Calculated properties

## Σ97 (978)[11-2] symmetric tilt grain boundary in bcc W
r2SCAN meta-GGA results
shortest W-W distance: 2.43 Å